Calculated properties

* Ti5Co3Al2 (P4/mmm): PBEsol (remark: doubtful) density of states N(E) averaged over approximately EF ± 0.2 eV 0.949 states/eV per atom